First-principles data

| Crystal | Space group | Case | Theory | Surface energy [J/m²] |
|---|---|---|---|---|
| Mn₄NbZr | R3m, no. 160 | (12-32) facet | r²SCAN+rVV10 | 2.36 |